a-SiO2 slab with 4.1 surface OH per nm², HfCl4 adsorbed on a full inhibitor layer of acetic acid (bound by AcOH + OH* → C2H3O2* + H2O; 3.4 per nm²), supercell area 1.45 nm², p_gas = 10 Pa by transition-state theory on rev-vdW-DF2//r²SCAN+rVV10 (remark: not checked against measurements; one patch of a glass that a learned potential made; the slab has a lower form; with estimated vibrations) => log10 of the equilibrium fractional coverage by the intact molecule, ignoring reactions (250 °C) -2.9
InGaZnO4 in the amorphous state, Ga atom (bonded to 5 O; to 6 O without the defect; 2.45 Å from the defect) at an O vacancy holding one H (charge -1; as H on metal; the missing O was bonded to 1 In, 2 Ga and 1 Zn; nearest metals Zn at 1.8 Å, Ga at 2.2 Å, Ga at 2.4 Å, In at 2.5 Å and Ga at 2.9 Å) by DFT-r2SCAN (remark: not checked against measurements; a learned potential made the glass; it may ionize in a larger cell; metals trap two of the electrons, and in HSE06 such forms are almost never as stable as charge +1; includes a lasting rearrangement of the glass; without the cell's charged background, about 0.2 eV higher per unit of positive charge; with the core hole its sign may differ) => initial-state Ga 1s binding-energy shift (relative to its element's mean in the defect-free film) 0.07 eV, initial-state Ga 1s binding-energy shift (relative to the same atom without the defect) -0.11 eV
hydroxylated monoclinic HfO2(-111), with 2.3 terminal OH and 2.3 bridging OH per nm², band of the bend of OH bonded to two Hf (the 2nd highest in wavenumber of 3 such; one mode per cell) at the reacting site after the step OH* + EtSH → SEt* + H2O, 1.3 nm² cell by r²SCAN+rVV10 (remark: not checked against measurements; the product may have lower forms) => infrared intensity (per cell, field normal to the surface) 19 km/mol
bare Ru(0001), reaction Hf(NMe2)4 → Hf(NMe2)3* + NMe2* (Hf(NMe2)4 = tetrakis(dimethylamido)hafnium) at a full inhibitor layer of methanesulfonic acid (bound by MeSO3H → CH3SO3* + ½ H2; 5.7 per nm²), less one molecule per cell,, 1.57 nm² cell, gas at 10 Pa by transition-state theory on rev-vdW-DF2//r²SCAN+rVV10 (remark: not checked against measurements; from a constrained structure, not a true saddle; with estimated vibrations) => log10 of the rate constant of the reaction from the adsorbed state in s⁻¹ (250 °C) -35.1